We ran r2SCAN+rVV10 on La$_{2}$SbN (No. 129) and found that its La 5d orbital occupancy per atom is 1.6, its barycentre of the filled part of the La 5d band referenced to the Fermi energy is -2.29 eV, its La 4f orbital occupancy per atom is 0.2, its barycentre of the filled part of the La 4f band referenced to the Fermi energy is -1.70 eV, its Sb 5s orbital occupancy per atom is 1.6 and its barycentre of the filled part of the Sb 5s band referenced to the Fermi energy is -8.36 eV.